Compound, Space group, Case, Functional, Remark, Result
in-layer Mo interstitial defect in free-standing ML 2H-MoSe2, -, -, hybrid DFT (HSE06), the same atoms are lower as another defect; such values missed their lab check, (+/0) CTL above the VBM 0.62 eV; (+/0) CTL below the CBM 1.36 eV; (+1/0) transition level referenced to vacuum -5.10 eV; (0/−) CTL above the VBM 1.65 eV; (0/−) CTL below the CBM 0.32 eV; (0/-1) transition level referenced to vacuum -4.07 eV
pristine Ru(0001), -, "reaction TiCl4 → TiCl3* + Cl* at a full inhibitor layer of acetic acid (bound by AcOH → C2H3O2* + ½ H2; 7.6 per nm²), less one molecule per cell,, A = 1.57 nm² per cell", rev-vdW-DF2//r2SCAN+rVV10, not checked against measurements; includes a rearrangement of the surface, ΔE_rxn (separated reactants → adsorbed products) -0.52 eV
"aqueous SiF3-OSi(OSiH3)3 + OH⁻ reaction (Si–O cleavage, SiO2 cluster model)", -, "3 additional explicit water molecules, 1 M etchant, associative mechanism", ωB97M-V/SMD//B3LYP-D4, "this method missed its lab check; no saddle was found, so a constrained structure stands in for it", G(TS1) − G(separated reactants) for Si–O bond formation with H transfer at 25 °C 34.7 kJ/mol
2H-WSe2, P6_3/mmc, substitutional beryllium impurity at the tungsten site, G₀W₀@r2SCAN + r2SCAN+rVV10 relaxation energies, a lower state may be missing; not converged with the cell's size; not checked against measurements, (0/−) CTL above the VBM 0.48 eV
the fourth transition state in the aqueous cleavage of the Si-Ge bond of SiH3-GeH3 (a cluster model of SiGe) by F⁻, -, "3 further explicit waters, etchant at 1 mol/L, associative path; at this point: H transfer", B3LYP-D4/C-PCM, -, Si–Ge(leaving group) distance 4.258 angstrom; unsigned wavenumber of the imaginary mode 1265 1/cm
substitutional Ru on the Ni site 0.7 Å below the Ni-terminated δ-Ni2Si(100) surface, -, lattice parameters b < a < c, rev-vdW-DF2, this method missed its lab check on pure metals; the clean slab may be magnetic, "Ru-for-Ni substitutional energy E_subst (reference states: pure solid Ru, pure ferromagnetic solid Ni) 0.82 eV"
gas-phase dissociation Al(MeCp)Me⁺ → Al(MeCp) + CH3⁺, -, -, ωB97M-V//ωB97X-D3(BJ), not checked against measurements, energy change on dissociation at 0 K 5.88 eV
a-InGaZnO (In:Ga:Zn = 1:2:1), -, "O atom (bonded to 1 In and 3 Ga; 3.91 Å from the defect) at an O vacancy holding two H (charge 0; as two H on metals; the missing O was bonded to 1 In, 2 Ga and 1 Zn; nearest metals Zn at 1.9 Å, Ga at 2.0 Å, In at 2.2 Å, Ga at 3.0 Å and Ga at 3.2 Å)", DFT (r2SCAN), not checked against measurements; a learned potential made the glass; includes a lasting rearrangement of the glass; with the core hole its sign may differ, "initial-state contribution to the O 1s binding energy shift from the average over O atoms in the defect-free film -0.24 eV; initial-state contribution to the O 1s binding energy shift, referenced to the same atom with no defect present 0.07 eV"
gaseous CH3CO, -, name: acetyl radical, B2GP-PLYP-D3(BJ)//ωB97X-D3(BJ), -, adiabatic IP 6.92 eV; electron affinity E(optimized neutral) − E(optimized anion) 0.29 eV
clean InP(110) slab, -, "C atom (bonded to 3 H and C) of intact adsorbed EtSH, at a coverage of 0.68/nm²", r2SCAN ΔSCF on r2SCAN+rVV10 geometries, not checked against measurements, shift in carbon 1s binding energy from that of C bonded to 3 H and C in ethyl mercaptan vapor -0.62 eV; initial-state part of the C 1s shift (relative to C bonded to 3 H and C in gaseous EtSH) 0.75 eV; final-state (screening) part of the C 1s shift (relative to C bonded to 3 H and C in gaseous EtSH) -1.37 eV
the 180° domain wall on (10-10) in wurtzite Al0.750Yb0.250N, -, "the zigzag inversion boundary IDB*, one random arrangement of 216 sites", r2SCAN on r2SCAN+rVV10 geometries, not checked against measurements, domain wall formation energy per unit area 131 mJ/m²; average barrier to domain-wall displacement by one step with the wall constrained to stay planar 408 mJ/m²
GaN:Si (P6₃mc) with [Si] = 6.1×10²⁰ cm⁻³ (1.39% of Ga sites), -, "without spin-orbit coupling, periodic arrangement of neutral dopant atoms, undoped bulk r2SCAN cell dimensions", DFT (r2SCAN), not checked against measurements, "VBM shift upon doping, with host-core alignment -0.036 eV; unfolded spectral weight of the valence band maximum 98 %; Si contribution to the valence band maximum 0.1 %; E_C(doped) − E_C(undoped) with the host cores aligned -0.036 eV; unfolded weight at the conduction band edge E_c 100 %; Si character of the CBM 0.4 %"